Simulation summary

We ran r2SCAN shifted to the HSE06 gap on NaLiScF5 (space group C2/c) and found that its refractive index at long wavelengths is 1.40, its electronic permittivity is 1.96, its refractive index at 589 nm is 1.41, its birefringence at long wavelengths is 0.028, its birefringence at 589 nm is 0.029 and its Abbe number is 84.